Computed values

Within PBEsol ΔSCF on r2SCAN+rVV10 geometries, a surface P atom (bonded to 3 In, and to Si of the adsorbate; 0.4 Å below the adsorbate-free surface's top heavy atom) beside reacted SiH2I2 (split into H2ISi (on In and P) and I (on In)) on bare, unpassivated (110) InP (coverage 0.68 per nm²) (remark: its lab check passed, but had no case like this; other products may be lower) is found to have a binding energy E_b of the phosphorus 2p3/2 level with respect to the vacuum level of the surface without adsorbates (calibrated to one measured line) of 134.08 eV and a P 2p3/2 core-level shift with respect to the substrate line of 0.57 eV. The band of the antisymmetric Mo-F stretch of F bonded to Al and Mo (mixed with the motion of the slab's own bonds; 2 modes per cell) at the reacting site after the step MoF6 → MoF5* + F* on clean (111) surface of aluminum (1.1 nm² cell) was studied in rev-vdW-DF2 (remark: not checked against measurements; the product may have lower forms; less sure, as it couples to atoms that were held), where its per-cell infrared absorption intensity for light polarized normal to the surface equals 0.3 km/mol. Within r2SCAN on HSE06 geometries, interstitial Rh in α-Al2O3 (R-3c) (charge 0, spin 1/2, about C1 symmetry, nucleus: O with 4 Al at 1.91 to 2.06 Å and 1 Rh at 2.26 Å, 2.26 Å from the atom with the most spin) is found to have a ¹⁷O NQCC of 2.09 MHz and a net spin within the atom's Voronoi cell of 0.061 electrons. Within r2SCAN+rVV10, the band of the torsion of OH bonded to Si (mixed with the bend of MoH bonded to two N and O; the 2nd highest in wavenumber of 3 such; one mode per cell) at the reacting site after the step O-Mo(NMe2)3* → O-MoH(NMe2)2* + MeN=CH2 (earlier: Mo(NMe2)4 binds at O-H and loses NMe2 as HNMe2) on α-cristobalite SiO₂(101) slab bearing 4.9 single silanols (≡Si-OH) per square nanometer of surface (1.6 nm² cell) (remark: not checked against measurements; the product may have lower forms) is found to have a per-cell infrared absorption intensity for light polarized normal to the surface of 0.0 km/mol. Within HSE06//r2SCAN+rVV10, the reaction H(surface) + 1/2 Br2(g) → Br(surface) + 1/2 H2(g) on Ge(111), with one H on each top Ge atom, after replacing 4.8 H per nm² by Br (1.25 nm² cell) (remark: r2SCAN+rVV10 missed its lab check on metals) is found to have a ΔE_r averaged over coverage from 0 to this value of -1.16 eV. Within PBEsol on HSE06 geometries, the (W_Hf + V_O) complex in baddeleyite-type HfO₂ (charge +1, spin 1/2, on the O site with 4 Hf at a mean 2.20 Å, about C1 symmetry, nucleus: Hf with 6 O at 2.04 to 2.20 Å, 3.4 Å from the atom with the most spin) is found to have a net spin within the atom's Voronoi cell of -0.007 electrons. The reaction Si-C + CH3OH → Si-OCH3 + H-C of one molecule with one Si-C bond in a-SiC:H with 42 at.% H (modeled as Si₄₀C₄₄H₆₀) (at one 1.89 Å bond picked as typical, with the attacked Si bonded to 4 C, and the leaving C to 2 H and 2 Si at angles of 105°, 107° and 115° to the bond) was studied in r2SCAN+rVV10 (remark: this method missed its lab check on reaction energies; the glass is a bond-switching model; other bonds change too), where its ΔG_r (T = 25 °C, p_i = 1 bar for every gas) equals 2.01 eV, its ΔG_r (T = 400 °C, p_i = 1 bar for every gas) equals 2.74 eV and its ΔG_r (T = 900 °C, p_i = 1 bar for every gas) equals 3.68 eV. Within HISS, an unbroken Hf-O bond near the interface between amorphous HfO₂ and a single WS₂ layer (2.2 Å into the amorphous HfO2 from interface 1, total charge 0, reaction: Hf-O + HF → Hf-F + H-O) (remark: one path at one site in one model; a doubtful saddle; no saddle lies above both ends; not checked against measurements) is found to have a back-reaction barrier, E_b,rev of 1.41 eV. An O atom (bonded to 2 Si at 1.61 to 1.62 Å with an angle of 153°; 2.5 Å from the defect's centre; 4.9 Å into the amorphous SiO2 from the other interface) at an O vacancy (charge 0; 5.5 Å into the amorphous SiO2 from the interface) in a stack of SiO₂/strained-Si₀.₇₅Ge₀.₂₅(110) (in-plane lattice constant of Si) was studied in r2SCAN ΔSCF on HSE06 geometries (remark: atoms' shifts narrowly missed their lab check; one small model of the interface), where its oxygen 1s binding energy minus its average over the interior of the amorphous SiO₂ lacking the defect equals -0.10 eV. Within RPBE//rev-vdW-DF2, the H abstraction step Rh(N,N′-dimethylacetamidinate)(CO)₂* → Rh(CH₃NC(CH₃)NCH₂)(CO)₂* + H* on rhodium(111) at a C₂H₅ precoverage of 5.1 nm⁻² (1.57 nm² cell, Me-amd: N,N'-dimethylacetamidinate) (remark: a ligand is bound by another atom than usual; the reactant is unbound in this method, so this means little) is found to have a transition-state energy relative to the adsorbed reactant of 1.48 eV. Within DD-PBE0 on HSE06 geometries, the (Fe_Ga + Ge_Ga) complex in beta-Ga₂O₃ (charge +1, spin 5/2, on the Ga site with 4 O at a mean 1.84 Å and the Ga site with 6 O at a mean 2.00 Å, about C1 symmetry, nucleus: Ga with 4 O at 1.83 to 1.86 Å, 3.28 Å from the atom with the most spin) (remark: the isotropic part lacks core polarization) is found to have an A_iso(⁶⁹Ga) of 5.03 MHz and a dipolar hyperfine coupling T(⁶⁹Ga) (A∥ = A_iso + 2T) of 0.80 MHz. Within transition-state theory on HSE06//r2SCAN+rVV10 with r2SCAN+rVV10's prefactor, a single Pb adatom on bare GaN(10-10) (remark: the same calculation in r2SCAN+rVV10 missed its lab check on barriers; assumes that the spin changes freely along the path) is found to have a hop frequency per pathway in the second easiest direction at 25 °C of 1.1e-09 s⁻¹, a hop frequency per pathway in the second easiest direction at 100 °C of 2e-05 s⁻¹, a hop frequency per pathway in the second easiest direction at 250 °C of 1.5 s⁻¹ and a hop frequency per pathway in the second easiest direction at 400 °C of 770 s⁻¹.